Computed values

According to r²SCAN, the (110) surface of MnFeB2 (I41md) has a work function of 5.02 eV.
According to r2SCAN+rVV10, the cubic LiBr(100)/cubic Mg2Sn(110) interface, fit 2 has a work of separation of 0.269 J/m², a shortest distance across of 2.69 Å and an interface dipole of -0.663 eV.